DFT results

When Ca2AsP7 (P1) is calculated with PET-OMAD-S (machine-learned potential), the lowest optical phonon at the zone centre (negative if imaginary) is 71.41 cm⁻¹.